Crystal & Space group & Case & Method & Remark & Result \\
\hline
W$_3$TaC$_2$N$_2$ & Cm, monoclinic & [001] axis strained uniaxially by -0.8% & SCAN & - & DOS within ~0.2 eV of E$_F$ 0.200 states/eV per atom \\
CoIr2In3 & P-3m1 & - & r²SCAN & doubtful & frequency of the lowest Γ-point optical mode (negative values denote imaginary frequencies) 80.19 cm⁻¹ \\